Computed values

tetragonal Fe₅Pt₄Pd (space group P4/mmm) / GGA-PBEsol / energy of formation: -0.16 eV/atom